formula, system, functional, remark, result
the gas-phase dissociation Si(tBu)F2⁺ → Si(tBu)F + F⁺, -, ωB97M-V//ωB97X-D3(BJ), not checked against measurements, fragmentation energy at 0 K 15.34 eV
slab of GaN with Si₃N₄-covered polar faces, Ga atom (bonded to 3 N at 1.87 to 1.89 Å; 2.7 Å from the defect's centre; 1.1 Å into the GaN from the interface at the Ga face (0001) of GaN) at an N vacancy (charge +1; 1.5 Å into the amorphous Si3N4 from the interface at the Ga face (0001) of GaN) in a stack, PBEsol ΔSCF on HSE06 geometries, atoms' shifts narrowly missed their lab check; one small model of the interface; a bond of the stack has broken, "Ga 2p core-level shift relative to the mean binding energy inside defect-free GaN 1.12 eV; initial-state component of the Ga 2p binding-energy shift, referenced to the average peak position inside the pristine GaN 1.22 eV; final-state shift ΔE_fin(Ga 2p) relative to the defect-free GaN interior mean -0.10 eV"